Computed values

When Ag8Ge3Hg4S8TaTe8 (C2) is calculated with HSE06, the theoretical energy band gap is 0.00 eV. When Lu2O5Zr (Cmcm) is calculated with G0W0 with spin-orbit coupling, the theoretical energy band gap is 6.10 eV. When Ba8Nb7O28V (Cm) is calculated with HSE06, the theoretical energy band gap is 5.40 eV. We ran r2SCAN on C4FeSc3 (Immm) and found that its theoretical energy band gap is 0.00 eV. In the lab, it shows a band gap of 0 eV (a metal, no gap). We ran GW (G0W0@r2SCAN) on BeN4Si2Zn (Pc) (start: r²SCAN) and found that its theoretical energy band gap is 6.55 eV. We ran HSE06 on BeGa2S4 (I-4) and found that its theoretical energy band gap is 3.88 eV. When F6HgSi (R-3) is calculated with G0W0 with spin-orbit coupling, the theoretical energy band gap is 7.13 eV. When AlGeSe3 (P-31m) is calculated with r2SCAN+rVV10, the theoretical energy band gap is 1.68 eV.